Computed values

1. MgGeSe2 (P-3m1): r2SCAN meta-GGA calculated Eg (direct) 1.128 eV
2. ordered Mg0.5Cd0.5Se (P-4m2), -1.2% biaxial strain in the (001) plane: HSEsol calculated Eg 2.32 eV